According to HSE06, titanium(III) fluoride (TiF3) (space group No. 15) has a computed bandgap energy of 2.69 eV.
At the r²SCAN level, ordered Sr1.5Ca0.5Cu (space group No. 12) shows a computed bandgap energy of 0.00 eV.
At the HSE06 level, ordered Cs0.5Rb0.5CdF3 (space group No. 123) shows a computed bandgap energy of 5.33 eV.
According to HSE06, Sc3Na3GeO8 (space group No. 166) has a computed bandgap energy of 4.67 eV.
At the r²SCAN level, CuPt14W (space group No. 123) shows a computed bandgap energy of 0.00 eV.
According to HSE06, C14H8N2S2 (space group P21/c) has a computed bandgap energy of 2.87 eV.
According to r²SCAN, TlNi2Y (space group No. 51) has a computed bandgap energy of 0.00 eV.
According to HSE06, Na2KH3 (space group No. 164) has a computed bandgap energy of 4.54 eV.